Calculated properties

| Compound | Symmetry | Case | Method | Mean atomic volume [Å³ per atom] |
|---|---|---|---|---|
| InSn | C2/m | - | PBE | 28 |
| monoclinic Hg₅Se₂Te₃ | C2, no. 5 | ε_biax = -1.5% in the (001) plane | PBE | 34 |
| trigonal GaInN₂ | P3m1, no. 156 | - | GFN1-xTB (tight binding) | 15 |
| ZrVN2 | P4/mmm | +2.25% uniaxial strain along [110] | CHGNet 0.3.0 (machine-learned potential) | 11 |